Computed values

Pb4MgSeS4 (P3m1, No. 156) / r2SCAN+rVV10 / lowest Γ-point optical vibrational wavenumber 25 cm-1 / frequency of the highest optical mode at the Γ point (LO–TO splitting included) 420 cm-1 / average polar-mode frequency ⟨ω⟩ 80 cm-1
NaSnN (P63mc, No. 186) / r2SCAN+rVV10 / lowest Γ-point optical vibrational wavenumber 22 cm-1 / frequency of the highest optical mode at the Γ point (LO–TO splitting included) 544 cm-1 / average polar-mode frequency ⟨ω⟩ 283 cm-1
Mg4MnTe4S (I-4, No. 82) / r2SCAN+rVV10 / lowest Γ-point optical vibrational wavenumber 62 cm-1
Gd2CuTiO6 (P21/m) / r2SCAN+U / lowest Γ-point optical vibrational wavenumber -39 cm-1
Na2CuTiO4 (P-1, No. 2) / r2SCAN+U / lowest Γ-point optical vibrational wavenumber 107 cm-1
InGeP (Pmn21) / r2SCAN+rVV10 / lowest Γ-point optical vibrational wavenumber 51 cm-1 / frequency of the highest optical mode at the Γ point (LO–TO splitting included) 363 cm-1 / Pekar factor 1/ε_∞ − 1/ε_0 0.0122
K2Cd6Te7 (P42nm, No. 102) / r2SCAN+rVV10 / lowest Γ-point optical vibrational wavenumber 11 cm-1 / highest phonon frequency 203 cm-1
ordered W0.5Mo0.5S2 (P-6m2, No. 187) / r2SCAN+rVV10 / lowest Γ-point optical vibrational wavenumber 28 cm-1 / frequency of the highest optical mode at the Γ point (LO–TO splitting included) 473 cm-1 / highest principal value of the static permittivity tensor ε(0) 14.1
Li5US5 (C2/m, No. 12) / r2SCAN meta-GGA / lowest Γ-point optical vibrational wavenumber 73 cm-1
ordered NaSn0.5Ge0.5Br3 (R3, No. 146) / r2SCAN+rVV10 / lowest Γ-point optical vibrational wavenumber 27 cm-1 / frequency of the highest optical mode at the Γ point (LO–TO splitting included) 213 cm-1 / average polar-mode frequency ⟨ω⟩ 77 cm-1
LuVO3 perovskite / r2SCAN+U / lowest Γ-point optical vibrational wavenumber 83 cm-1
Hg4MoO5 (P2/c, No. 13) / r2SCAN+rVV10 / lowest Γ-point optical vibrational wavenumber 16 cm-1 / frequency of the highest optical mode at the Γ point (LO–TO splitting included) 938 cm-1
LaGdCuTiO6 (P21/m, No. 11) / r2SCAN+U / lowest Γ-point optical vibrational wavenumber 78 cm-1
CoGeNb2O8 (C2/m, No. 12) / r2SCAN+U / lowest Γ-point optical vibrational wavenumber 88 cm-1
FeV3O8 (P1) / r2SCAN+U / lowest Γ-point optical vibrational wavenumber 137 cm-1
CaCoTi2O6 (R3, No. 146) / r2SCAN+U / lowest Γ-point optical vibrational wavenumber 164 cm-1